Simulation summary

Calculations on a Ga atom occupying an Y lattice site in yttrium aluminum garnet (Y3Al5O12) with HSE yield a lowest stable charge state of -2 e.